Crystal & Space group & experiment & Method & Result \\
\hline
CoNi12Au3 & #123 & - & EAM (force field) & lowest optical phonon frequency at Γ (imaginary shown as negative) 56.91 cm⁻¹ \\
FeCo2Ni9 & P4/mmm & - & DFT-LDA & lowest optical phonon frequency at Γ (imaginary shown as negative) 122.6 cm⁻¹ \\
Zn2Sc2S2Se3 & #164 & - & PET-MAD-S 1.6+D3(BJ) (machine-learned potential) & lowest optical phonon frequency at Γ (imaginary shown as negative) -65.34 cm⁻¹ \\
Mg2Pb5S5Se2 & Cm & - & PET-OMat-S (machine-learned potential) & lowest optical phonon frequency at Γ (imaginary shown as negative) 33.85 cm⁻¹ \\
Rb3ClBr2 & P-3m1 & - & GGA-PBEsol & lowest optical phonon frequency at Γ (imaginary shown as negative) 47.17 cm⁻¹; ⟨ε∞⟩ 2.529; static refractive index n(0) averaged over directions 1.590; birefringence (ne − no) -0.001 \\
CdScPdNi & #216 & - & PET-OMat-S (machine-learned potential) & lowest optical phonon frequency at Γ (imaginary shown as negative) 103.1 cm⁻¹ \\
C4H5BrN2O & #2 & - & r²SCAN+D3(BJ) & lowest optical phonon frequency at Γ (imaginary shown as negative) 33.37 cm⁻¹ \\
Mg2TaSe3 & #164 & - & SevenNet-0 (machine-learned potential) & lowest optical phonon frequency at Γ (imaginary shown as negative) 70.38 cm⁻¹ \\
CoPtRu2Al4 & #99 & - & r2SCAN meta-GGA & lowest optical phonon frequency at Γ (imaginary shown as negative) 81.13 cm⁻¹ \\
Li2SiO3 & #36 & refractive index = 1.584 (at 589 nm, least principal value) & GGA-PBEsol & lowest optical phonon frequency at Γ (imaginary shown as negative) 202.4 cm⁻¹; ⟨ε∞⟩ 2.722; static refractive index n(0) averaged over directions 1.650 \\
Nb2Cu3Ni & #194 & - & MACE-MPA-0 (machine-learned potential) & lowest optical phonon frequency at Γ (imaginary shown as negative) 82.23 cm⁻¹ \\
Pb2PtO2F2 & #139 & - & SevenNet-l3i5 (machine-learned potential) & lowest optical phonon frequency at Γ (imaginary shown as negative) -191.0 cm⁻¹ \\
SrCaCuO2F2 & #63 & - & GGA-PBEsol & lowest optical phonon frequency at Γ (imaginary shown as negative) 108.6 cm⁻¹ \\
NaCaTlSn & #216 & - & GGA-PBEsol & lowest optical phonon frequency at Γ (imaginary shown as negative) 47.93 cm⁻¹ \\
TiMo5Al2 & P-4m2 & - & GGA-PBEsol & lowest optical phonon frequency at Γ (imaginary shown as negative) 152.0 cm⁻¹ \\
TaNi6Sb & #123 & - & r2SCAN meta-GGA & lowest optical phonon frequency at Γ (imaginary shown as negative) 108.0 cm⁻¹ \\